1. Y2Sc4SiS5 (space group Cmmm, no. 65), (010) slab: r2SCAN E_surf 0.64 J/m2
2. RhTe2 (space group Pa-3), (201) surface: r²SCAN+rVV10 E_surf 0.79 J/m2